DFT results

* TiAgAu2 [P4/mmm]: r²SCAN V/N 17 Å3/atom
* Ca$_2$Mg$_3$Ir$_2$ [No. 12]: r²SCAN (remark: metallic, and in good metals electrons carry most of the heat) bulk modulus divided by modulus of rigidity 2.00, v$_l$ 4.21 km/s, v$_t$ 2.30 km/s, average sound velocity 2.57 km/s, Debye temp. 275 K, κ$_{min}$ 0.63 W/m·K